Simulation summary

The etch step HF(g) → F (on 1 Ga) + H (on 1 Sb) (HF splitting its H-F bond, starting over Ga and Sb) on clean GaSb(110) surface (cell area 1.58 nm²) was studied in transition-state theory on r²SCAN+rVV10 (remark: not checked against measurements), where its log₁₀ of the barrier-crossing rate (s⁻¹ per free site) from the gas phase at 25 °C and 1 Torr equals 3.9, its log₁₀ of the barrier-crossing rate (s⁻¹ per free site) from the gas phase at 250 °C and 1 Torr equals 3.5, its log₁₀ of the barrier-crossing rate (s⁻¹ per free site) from the gas phase at 600 °C and 1 Torr equals 3.4, its decadic logarithm of the barrier-crossing rate constant in s⁻¹ from the adsorbed state at 25 °C equals 5.9, its decadic logarithm of the barrier-crossing rate constant in s⁻¹ from the adsorbed state at 250 °C equals 8.6 and its decadic logarithm of the barrier-crossing rate constant in s⁻¹ from the adsorbed state at 600 °C equals 10.0.
Within transition-state theory on HSE06-D3(BJ)//r²SCAN+rVV10 with a CCSD(T) cluster correction, the etch step (*N)3SiF + HCl(g) → (*N)2SiClF + *NH (HCl breaking the Si-N back bond) on β-Si3N4(10-10) surface with 4.5 NH2 groups and 4.5 NH groups per nm² (cell area 1.32 nm²) (remark: r2SCAN+rVV10 missed its lab check on barriers; a higher saddle may lie on the way) is found to have a log₁₀ of the barrier-crossing rate (s⁻¹ per free site) from the gas phase at 250 °C and 1 Torr of -9.3 and a log₁₀ of the barrier-crossing rate (s⁻¹ per free site) from the gas phase at 600 °C and 1 Torr of -4.7.
The reaction O-H* + BF3 → O-BF2* + HF (first ligand exchange) on hydroxylated α-Al2O3(0001), with 15.3 bridging OH per nm² (cell area 1.37 nm²) was studied in transition-state theory on HSE06-D3(BJ)//r²SCAN+rVV10 (remark: r2SCAN+rVV10 missed its lab check on barriers; a higher saddle may lie on the way; the products lie above the transition state), where its log10 of the barrier-crossing rate in s⁻¹ per vacant site from the gas phase at 400 °C and 1 Torr equals 3.1, its decadic logarithm of the unimolecular rate constant (s⁻¹) for reaction of the adsorbed complex at 100 °C equals -2.5, its decadic logarithm of the unimolecular rate constant (s⁻¹) for reaction of the adsorbed complex at 200 °C equals 0.8, its decadic logarithm of the unimolecular rate constant (s⁻¹) for reaction of the adsorbed complex at 300 °C equals 2.9 and its decadic logarithm of the unimolecular rate constant (s⁻¹) for reaction of the adsorbed complex at 400 °C equals 4.5.
The etch step *InCl2 + Cl2(g) → *InCl2-Cl + Cl (on 1 As and 1 In), where Cl is shared with In (Cl2 splitting its Cl-Cl bond; once the site has reacted with 2 Cl2) on clean In0.5Ga0.5As(110) (1.46 nm² supercell) was studied in transition-state theory on HSE06-D3(BJ)//r²SCAN+rVV10 (remark: not checked against measurements; a barrierless path may exist; a lower path may exist; a surface atom is also pulled from its site; the alloy is an ordered stand-in; the saddle may be that of another motion), where its log10 r (r in s⁻¹ per free site) from the gas phase at 1 Torr, 600 °C equals 4.1, its decadic logarithm of the reaction rate constant in s⁻¹ for an intermediate passing over the barrier at 25 °C equals 4.8, its decadic logarithm of the reaction rate constant in s⁻¹ for an intermediate passing over the barrier at 250 °C equals 7.9 and its decadic logarithm of the reaction rate constant in s⁻¹ for an intermediate passing over the barrier at 600 °C equals 9.6.
The ligand transfer F* + Ga(CH3)3 → CH3* + GaF(CH3)2, which hands CH3 to a top Hf atom (originally bonded to 5 F and 1 O) on amorphous-phase HfO2, θ(F) = 6.7 nm⁻² (1.19 nm² supercell) was studied in transition-state theory on r²SCAN+rVV10 (remark: this method missed its lab check on barriers; a higher saddle may lie on the way; a lower path may exist; one patch of a glass that a learned potential made; the barrier may be largely the molecule's release from another site; the products lie above the transition state; the saddle may be that of another motion; the surface is metastable, as it has a lower form), where its log10 r (r in s⁻¹ per free site) from the gas phase at 1 Torr, 150 °C equals -7.5, its log10 r (r in s⁻¹ per free site) from the gas phase at 1 Torr, 250 °C equals -6.0, its log10 r (r in s⁻¹ per free site) from the gas phase at 1 Torr, 350 °C equals -4.9, its common logarithm of the elementary-step rate constant in s⁻¹ at 150 °C, referenced to the adsorbed state equals -5.0, its common logarithm of the elementary-step rate constant in s⁻¹ at 250 °C, referenced to the adsorbed state equals -1.4 and its common logarithm of the elementary-step rate constant in s⁻¹ at 350 °C, referenced to the adsorbed state equals 1.1.
The ligand transfer O* + MoF6 → O-MoF5* + F*, which hands F to a top Ti atom (originally bonded to 5 O) on clean rutile TiO2(110) surface (1.15 nm² supercell) was studied in transition-state theory on rev-vdW-DF2//r²SCAN+rVV10 (remark: not checked against measurements; a barrierless path may exist; sensitive to the slab's thickness), where its log10 r (r in s⁻¹ per free site) from the gas phase at 1 Torr, 150 °C equals 1.3, its log10 r (r in s⁻¹ per free site) from the gas phase at 1 Torr, 250 °C equals 1.2 and its log10 r (r in s⁻¹ per free site) from the gas phase at 1 Torr, 350 °C equals 1.2.
Within transition-state theory on rev-vdW-DF2//r²SCAN+rVV10, the reaction SiH4(g) + Cl* → SiH3* + HCl(g) (exchange with a surface group; the two bonds swap partners) at a surface Ge atom on Cl-covered Ge(110) (1.36 nm² supercell) (remark: not checked against measurements; includes the strain of a crowded layer) is found to have a log10 r (r in s⁻¹ per free site), from the gas phase at 1 Torr and 300 °C of -16.1, a log10 r (r in s⁻¹ per free site), from the gas phase at 1 Torr and 400 °C of -13.3, a log10 r (r in s⁻¹ per free site), from the gas phase at 1 Torr and 500 °C of -11.2, a log k (base 10, s⁻¹) referenced to the adsorbed state, T = 300 °C of -10.0, a log k (base 10, s⁻¹) referenced to the adsorbed state, T = 400 °C of -7.0 and a log k (base 10, s⁻¹) referenced to the adsorbed state, T = 500 °C of -4.7.
The reaction O-H* + SiH3Me → O-SiH2Me* + H2 (first ligand exchange) on (101) surface of α-cristobalite SiO2 with 4.9 Q³ silanols per nm² (cell area 1.63 nm²) was studied in transition-state theory on HSE06-D3(BJ)//r²SCAN+rVV10 with a ωB97M-V cluster correction (remark: r2SCAN+rVV10 missed its lab check on barriers), where its log10 of the barrier-crossing rate in s⁻¹ per vacant site from the gas phase at 100 °C and 1 Torr equals -16.9, its log10 of the barrier-crossing rate in s⁻¹ per vacant site from the gas phase at 200 °C and 1 Torr equals -13.0, its log10 of the barrier-crossing rate in s⁻¹ per vacant site from the gas phase at 300 °C and 1 Torr equals -10.5, its log10 of the barrier-crossing rate in s⁻¹ per vacant site from the gas phase at 400 °C and 1 Torr equals -8.7, its decadic logarithm of the unimolecular rate constant (s⁻¹) for reaction of the adsorbed complex at 100 °C equals -11.2 and its decadic logarithm of the unimolecular rate constant (s⁻¹) for reaction of the adsorbed complex at 200 °C equals -6.5.
The ligand transfer F* + PCl3 → Cl* + PFCl2, which hands Cl to a top Zn atom (originally bonded to 4 F and 1 O) on F-terminated wurtzite ZnO(10-10) with 11.9 F/nm² (1.34 nm² supercell) was studied in transition-state theory on HSE06-D3(BJ)//r²SCAN+rVV10 (remark: r2SCAN+rVV10 missed its lab check on barriers; a higher saddle may lie on the way; the barrier may be largely the molecule's release from another site; the surface is metastable, as it has a lower form), where its log10 r (r in s⁻¹ per free site) from the gas phase at 1 Torr, 150 °C equals 0.3, its log10 r (r in s⁻¹ per free site) from the gas phase at 1 Torr, 250 °C equals 0.3, its log10 r (r in s⁻¹ per free site) from the gas phase at 1 Torr, 350 °C equals 0.4, its common logarithm of the elementary-step rate constant in s⁻¹ at 150 °C, referenced to the adsorbed state equals 5.4, its common logarithm of the elementary-step rate constant in s⁻¹ at 250 °C, referenced to the adsorbed state equals 6.7 and its common logarithm of the elementary-step rate constant in s⁻¹ at 350 °C, referenced to the adsorbed state equals 7.6.
Within transition-state theory on r²SCAN+rVV10, the reaction PH3(g) + Cl* → PH2* + HCl(g) (exchange with a surface group; the molecule's H atom bonds to the surface group's Cl atom, and the rest of the molecule stays on the surface) at a surface In atom on otherwise clean InSb(110) (a neighbouring Sb bears H, 1.80 nm² cell) (remark: not checked against measurements; the barrier may be largely the molecule's release from another site; the products lie above the transition state; the saddle may be that of another motion) is found to have a log10 r (r in s⁻¹ per free site), from the gas phase at 1 Torr and 300 °C of -1.1, a log10 r (r in s⁻¹ per free site), from the gas phase at 1 Torr and 400 °C of -0.4, a log10 r (r in s⁻¹ per free site), from the gas phase at 1 Torr and 500 °C of 0.1, a log k (base 10, s⁻¹) referenced to the adsorbed state, T = 300 °C of 2.3, a log k (base 10, s⁻¹) referenced to the adsorbed state, T = 400 °C of 4.0 and a log k (base 10, s⁻¹) referenced to the adsorbed state, T = 500 °C of 5.2.
Within transition-state theory on rev-vdW-DF2//r²SCAN+rVV10, the reaction CBr4(g) → CBr3* + Br* (dissociative adsorption; CBr3 goes to the In atom and Br to the N atom) at two bonded surface atoms (bare In and bare N) on bare InN(10-10) surface (1.61 nm² supercell) (remark: r2SCAN+rVV10 missed its lab check on barriers) is found to have a log10 r (r in s⁻¹ per free site), from the gas phase at 1 Torr and 400 °C of 4.1, a log10 r (r in s⁻¹ per free site), from the gas phase at 1 Torr and 550 °C of 3.6, a log10 r (r in s⁻¹ per free site), from the gas phase at 1 Torr and 700 °C of 3.4, a log k (base 10, s⁻¹) referenced to the adsorbed state, T = 400 °C of 8.0, a log k (base 10, s⁻¹) referenced to the adsorbed state, T = 550 °C of 8.9 and a log k (base 10, s⁻¹) referenced to the adsorbed state, T = 700 °C of 9.5.
The etch step (*C)3CH + H2O(g) → (*C)2CH(OH) + *CH (H2O breaking the C-C back bond) on H-passivated diamond(111), one H on each top C atom (cell area 0.88 nm²) was studied in transition-state theory on RPBE//r²SCAN+rVV10 (remark: r2SCAN+rVV10 missed its lab check on barriers), where its log₁₀ of the barrier-crossing rate (s⁻¹ per free site) from the gas phase at 25 °C and 1 Torr equals -110.6, its log₁₀ of the barrier-crossing rate (s⁻¹ per free site) from the gas phase at 250 °C and 1 Torr equals -61.8 and its log₁₀ of the barrier-crossing rate (s⁻¹ per free site) from the gas phase at 600 °C and 1 Torr equals -35.8.
The reaction N-GaMe2* + NH2 → N-GaMe(NH2)* + Me (ligand's substitution by a radical; following N-H* + GaMe3 → N-GaMe2* + CH4; the grafted Ga is bonded to one N and one NH2 of the surface) on GaN(10-10) with NH2 on every surface Ga and H on every surface N, one per atom (0.99 nm² supercell) was studied in transition-state theory on HSE06-D3(BJ)//r²SCAN+rVV10 (remark: not checked against measurements), where its log10 r (r in s⁻¹ per free site), from the gas phase at 1 Torr and 100 °C equals -9.3, its log10 r (r in s⁻¹ per free site), from the gas phase at 1 Torr and 200 °C equals -6.8, its log10 r (r in s⁻¹ per free site), from the gas phase at 1 Torr and 300 °C equals -5.2, its log10 r (r in s⁻¹ per free site), from the gas phase at 1 Torr and 400 °C equals -4.0, its log k (base 10, s⁻¹) referenced to the adsorbed state, T = 100 °C equals -2.5 and its log k (base 10, s⁻¹) referenced to the adsorbed state, T = 200 °C equals 0.3.
Within transition-state theory on r²SCAN+rVV10, the ligand transfer F* + HCl → Cl* + HF, which hands Cl to a top Sn atom (originally bonded to 5 O and 1 F) on fluorinated rutile SnO2(110), with 9.3 F per nm² (1.29 nm² cell) (remark: this method missed its lab check on barriers; sensitive to the slab's thickness) is found to have a log10 r (r in s⁻¹ per free site) from the gas phase at 1 Torr, 150 °C of -3.9, a log10 r (r in s⁻¹ per free site) from the gas phase at 1 Torr, 250 °C of -2.7, a log10 r (r in s⁻¹ per free site) from the gas phase at 1 Torr, 350 °C of -1.9, a common logarithm of the elementary-step rate constant in s⁻¹ at 150 °C, referenced to the adsorbed state of 1.6, a common logarithm of the elementary-step rate constant in s⁻¹ at 250 °C, referenced to the adsorbed state of 3.4 and a common logarithm of the elementary-step rate constant in s⁻¹ at 350 °C, referenced to the adsorbed state of 4.6.
The reaction GeH4(g) → GeH3* + H* (dissociative adsorption; GeH3 goes to the In atom and H to the P atom) at two bonded surface atoms (bare In and bare P) on clean InP(110) (1.47 nm² cell) was studied in transition-state theory on RPBE//r²SCAN+rVV10 (remark: r2SCAN+rVV10 missed its lab check on barriers), where its log10 r (r in s⁻¹ per free site), from the gas phase at 1 Torr and 400 °C equals -6.5, its log10 r (r in s⁻¹ per free site), from the gas phase at 1 Torr and 550 °C equals -4.6 and its log10 r (r in s⁻¹ per free site), from the gas phase at 1 Torr and 700 °C equals -3.2.
Within transition-state theory on HSE06-D3(BJ)//r²SCAN+rVV10 with a ωB97M-V cluster correction, the etch step Cl2(g) → Cl (held as an anion, near the surface but with no covalent bond to it) + Cl (on the site's own Ge and its neighbour Si), with the surface's Ge-Si (the named bond) parted (the first reaction of Cl2 near the Ge-Si dimer bond of (*Si)2(*SiCl)GeCl) on Si0.5Ge0.5(100)-2×1 capped with one Cl per dimer atom (near the site: one Si atom starts bonded to Cl at 2.04, Ge at 2.38, Ge at 2.39, Ge at 2.46 Å, 1.22 nm² cell) (remark: r2SCAN+rVV10 missed its lab check on barriers; another bond may react more easily; one random arrangement of the alloy) is found to have a log10 r (r in s⁻¹ per free site) from the gas phase at 1 Torr, 25 °C of -10.5, a log10 r (r in s⁻¹ per free site) from the gas phase at 1 Torr, 250 °C of -4.9, a log10 r (r in s⁻¹ per free site) from the gas phase at 1 Torr, 600 °C of -1.8, a common logarithm of the elementary-step rate constant in s⁻¹ at 25 °C, referenced to the adsorbed state of -3.4 and a common logarithm of the elementary-step rate constant in s⁻¹ at 250 °C, referenced to the adsorbed state of 3.1.
Within transition-state theory on rev-vdW-DF2//r²SCAN+rVV10, the ligand transfer F* + B(CH3)3 → CH3* + BF(CH3)2, which hands CH3 to the added Zr atom (originally bonded to 6 F) on (100) surface of β-ZrF4 with one ZrF4 unit added (1.54 nm² supercell) (remark: r2SCAN+rVV10 missed its lab check on barriers; a lower path may exist; the products lie above the transition state) is found to have a log10 r (r in s⁻¹ per free site) from the gas phase at 1 Torr, 150 °C of -6.4, a log10 r (r in s⁻¹ per free site) from the gas phase at 1 Torr, 250 °C of -5.3, a log10 r (r in s⁻¹ per free site) from the gas phase at 1 Torr, 350 °C of -4.6, a common logarithm of the elementary-step rate constant in s⁻¹ at 150 °C, referenced to the adsorbed state of 3.8 and a common logarithm of the elementary-step rate constant in s⁻¹ at 250 °C, referenced to the adsorbed state of 5.2.
The ligand transfer O* + SO2Cl2 → O-SO2Cl* + Cl*, which hands Cl to a top Y atom (originally bonded to 5 O) on bare bixbyite Y2O3(111) (1.94 nm² cell) was studied in transition-state theory on rev-vdW-DF2//r²SCAN+rVV10 (remark: not checked against measurements; a barrierless path may exist; a higher saddle may lie on the way; the saddle covers only a later part of the step), where its log10 r (r in s⁻¹ per free site) from the gas phase at 1 Torr, 350 °C equals 4.6, its common logarithm of the elementary-step rate constant in s⁻¹ at 150 °C, referenced to the adsorbed state equals 9.4, its common logarithm of the elementary-step rate constant in s⁻¹ at 250 °C, referenced to the adsorbed state equals 10.1 and its common logarithm of the elementary-step rate constant in s⁻¹ at 350 °C, referenced to the adsorbed state equals 10.6.
Within transition-state theory on HSE06-D3(BJ)//r²SCAN+rVV10, the reaction HCl(g) → Cl* + H* (dissociative adsorption) at two atoms of one trimer (bare As and bare As) on clean (111)B surface of GaAs with 2×2 reconstruction (1.66 nm² supercell) (remark: r2SCAN+rVV10 missed its lab check on barriers; a lower path may exist) is found to have a log10 r (r in s⁻¹ per free site), from the gas phase at 1 Torr and 400 °C of -4.9, a log10 r (r in s⁻¹ per free site), from the gas phase at 1 Torr and 550 °C of -3.4, a log10 r (r in s⁻¹ per free site), from the gas phase at 1 Torr and 700 °C of -2.3, a log k (base 10, s⁻¹) referenced to the adsorbed state, T = 400 °C of 1.5, a log k (base 10, s⁻¹) referenced to the adsorbed state, T = 550 °C of 3.5 and a log k (base 10, s⁻¹) referenced to the adsorbed state, T = 700 °C of 4.9.
Within transition-state theory on rev-vdW-DF2//r²SCAN+rVV10, the reaction SiH2Cl2(g) + H* → SiH2Cl* + HCl(g) (exchange with a surface group; the two bonds swap partners) at a surface Si atom on 2×1 reconstructed (001) surface of 3C-SiC covered with H (1.52 nm² supercell) (remark: not checked against measurements) is found to have a log10 r (r in s⁻¹ per free site), from the gas phase at 1 Torr and 1100 °C of -5.7, a log10 r (r in s⁻¹ per free site), from the gas phase at 1 Torr and 1350 °C of -4.3 and a log10 r (r in s⁻¹ per free site), from the gas phase at 1 Torr and 1600 °C of -3.3.
Within transition-state theory on RPBE//r²SCAN+rVV10, the reaction N-AlMeCl* + NH2 → N-AlMe(NH2)* + Cl (ligand's substitution by a radical; following N-H* + AlMe2Cl → N-AlMeCl* + CH4; the grafted Al is bonded to one N and one NH2 of the surface) on NH2/H-terminated AlN(10-10) (one NH2 per surface Al, one H per surface N) (cell area 0.93 nm²) (remark: not checked against measurements; the products lie above the transition state) is found to have a log10 of the barrier-crossing rate in s⁻¹ per vacant site from the gas phase at 100 °C and 1 Torr of -9.7, a log10 of the barrier-crossing rate in s⁻¹ per vacant site from the gas phase at 200 °C and 1 Torr of -7.3, a log10 of the barrier-crossing rate in s⁻¹ per vacant site from the gas phase at 300 °C and 1 Torr of -5.6 and a log10 of the barrier-crossing rate in s⁻¹ per vacant site from the gas phase at 400 °C and 1 Torr of -4.5.
The etch step I2(g) → I (on a further Si) + I (on a further Si), with the surface's Si-Si parted, and Si-H formed (the first reaction of I2 near the Si-Si back bond of (*Si)(*SiH)2SiI) on H-covered Si(110) with one adatom bound to each topmost Si (cell area 1.25 nm²) was studied in transition-state theory on r²SCAN+rVV10 (remark: this method missed its lab check on barriers; a lower path may exist; another bond may react more easily), where its log₁₀ of the barrier-crossing rate (s⁻¹ per free site) from the gas phase at 25 °C and 1 Torr equals -15.1, its log₁₀ of the barrier-crossing rate (s⁻¹ per free site) from the gas phase at 250 °C and 1 Torr equals -8.0, its log₁₀ of the barrier-crossing rate (s⁻¹ per free site) from the gas phase at 600 °C and 1 Torr equals -4.1, its decadic logarithm of the barrier-crossing rate constant in s⁻¹ from the adsorbed state at 25 °C equals -11.0, its decadic logarithm of the barrier-crossing rate constant in s⁻¹ from the adsorbed state at 250 °C equals -1.1 and its decadic logarithm of the barrier-crossing rate constant in s⁻¹ from the adsorbed state at 600 °C equals 4.2.
The etch step NF3(g) → F (on 1 Ga) + NF2 (on 1 P) (NF3 breaking its N-F bond) on clean GaP(110) (1.25 nm² supercell) was studied in transition-state theory on r²SCAN+rVV10 (remark: not checked against measurements), where its log10 r (r in s⁻¹ per free site) from the gas phase at 1 Torr, 25 °C equals 3.8, its log10 r (r in s⁻¹ per free site) from the gas phase at 1 Torr, 250 °C equals 3.2, its log10 r (r in s⁻¹ per free site) from the gas phase at 1 Torr, 600 °C equals 3.1, its common logarithm of the elementary-step rate constant in s⁻¹ at 25 °C, referenced to the adsorbed state equals 10.8, its common logarithm of the elementary-step rate constant in s⁻¹ at 250 °C, referenced to the adsorbed state equals 11.5 and its common logarithm of the elementary-step rate constant in s⁻¹ at 600 °C, referenced to the adsorbed state equals 12.0.
Within transition-state theory on HSE06-D3(BJ)//r²SCAN+rVV10, the reaction GeCl2(g) + H* → GeHCl2* (insertion in a surface bond) at a surface Sn atom next to Ge on Ge(001)-(2×1)-H surface (2.56 nm² supercell) (remark: not checked against measurements) is found to have a log10 r (r in s⁻¹ per free site), from the gas phase at 1 Torr and 300 °C of -0.3, a log10 r (r in s⁻¹ per free site), from the gas phase at 1 Torr and 400 °C of 0.0, a log10 r (r in s⁻¹ per free site), from the gas phase at 1 Torr and 500 °C of 0.2, a log k (base 10, s⁻¹) referenced to the adsorbed state, T = 300 °C of 3.6, a log k (base 10, s⁻¹) referenced to the adsorbed state, T = 400 °C of 5.0 and a log k (base 10, s⁻¹) referenced to the adsorbed state, T = 500 °C of 6.0.
Within transition-state theory on rev-vdW-DF2//r²SCAN+rVV10, the ligand transfer F* + B(CH3)3 → CH3* + BF(CH3)2, which hands CH3 to a top Al atom (originally bonded to 5 F) on α-AlF3 (11-20) surface (1.39 nm² supercell) (remark: r2SCAN+rVV10 missed its lab check on barriers; the products lie above the transition state) is found to have a log10 r (r in s⁻¹ per free site) from the gas phase at 1 Torr, 150 °C of 0.5, a log10 r (r in s⁻¹ per free site) from the gas phase at 1 Torr, 250 °C of 0.4, a log10 r (r in s⁻¹ per free site) from the gas phase at 1 Torr, 350 °C of 0.3, a common logarithm of the elementary-step rate constant in s⁻¹ at 150 °C, referenced to the adsorbed state of 9.7, a common logarithm of the elementary-step rate constant in s⁻¹ at 250 °C, referenced to the adsorbed state of 10.6 and a common logarithm of the elementary-step rate constant in s⁻¹ at 350 °C, referenced to the adsorbed state of 11.2.